Simulation summary

amorphous-phase InGaZnO4, O atom (bonded to 1 In, 2 Ga and 1 Zn; 3.96 Å from the defect) at interstitial H (charge -1; as H on metal; nearest metals Ga at 1.6 Å, Ga at 2.1 Å, Zn at 3.3 Å, In at 3.3 Å and Ga at 3.3 Å)
functional: LAK on r²SCAN geometries
remark: such values missed their lab check; a learned potential made the glass; usually not the lowest form at this charge
quadrupole coupling C_Q of ¹⁷O: -3.27 MHz